crystal & case & theory & remark & result \\
\hline
oxygen vacancy near the a-Al$_2$O$_3$/a-In$_3$GaZn$_2$O$_8$ interface & in the amorphous In$_3$GaZn$_2$O$_8$, 2.6 Å away from interface 1 & TASK & one site in one model; a metastable level in HSE06; the glass itself may hold the carrier; the defect moves or rebonds away from this site; a lower structure may be missing; the same calculation in HSE06 missed its lab check & Fermi level above the amorphous In$_3$GaZn$_2$O$_8$ VBM at which charge states +2 and +1 have equal formation energy 1.32 eV \\
H interstitial near the amorphous HfO$_2$/amorphous In$_3$GaZn$_2$O$_8$ interface & within amorphous In$_3$GaZn$_2$O$_8$, 3.0 Å off interface 1, attached to 1 O in charge state q = +1, to 1 Ga and 1 In in charge state q = -1 & TASK & one site in one model; a metastable level in HSE06; the glass itself may hold the carrier; the same calculation in HSE06 missed its lab check & Fermi level above the amorphous In$_3$GaZn$_2$O$_8$ VBM at which charge states 0 and -1 have equal formation energy 0.23 eV \\